Crystal & Symmetry & Theory & Result \\
\hline
Cs$_6$IBr$_5$ & C2/m, no. 12 & r2SCAN+rVV10 & electron effective mass for density of states calculations 0.38 mₑ; effective conduction band density of states (300 K) 5.8e+18 per cm³; splitting between the lowest and second-lowest conduction bands 1.12 eV; hole mass 7.4 mₑ; density-of-states mass m$_d$* for holes 15 mₑ; effective DOS N$_v$ (T = 300 K) 1.4e+21 per cm³ \\
HfZr$_2$Zn$_2$ & P4/mbm, no. 127 & r2SCAN meta-GGA & net magnetic moment μ 0.18 μB/atom \\
K$_2$UTcO$_6$ & Fm$\bar{3}$m, no. 225 & r2SCAN meta-GGA & rigidity modulus 85.1 GPa; E 218 GPa; Poisson's ratio 0.28; mass density 6.16 g/cm³; bulk modulus under hydrostatic loading 165 GPa; A$_U$ 0.57 \\
CaCu2Zn4 & I4/mmm & r2SCAN meta-GGA & ε$_2$^inter(3 eV) 14; ε$_2$^inter(5 eV) 5.1 \\
Sr2PdAu3As4 & P-4m2 & r2SCAN meta-GGA & 450 nm reflectance 40 %; 550 nm reflectance 36 %; 633 nm reflectance 46 %; 650 nm reflectance 48 % \\
AgCuPO4 & Pbca & r2SCAN shifted to the HSE06 gap & refractive index at 589 nm for light polarized along a 1.93; refractive index n$_b$ at 589 nm 1.96; index of refraction along c at a wavelength of 589 nm 2.00 \\
BiMg$_2$IrO$_8$ & Cmmm, no. 65 & r2SCAN meta-GGA & rigidity modulus 69.6 GPa; E 179 GPa; Poisson's ratio 0.29; mass density 6.91 g/cm³; bulk modulus under hydrostatic loading 137 GPa; A$_U$ 1.7 \\
ScFe$_2$Si$_2$ & Pbcm, no. 57 & r2SCAN meta-GGA & hole effective mass along [001] 0.42 mₑ; effective mass of holes in the b direction 0.85 mₑ; hole effective mass along [100] 1.4 mₑ \\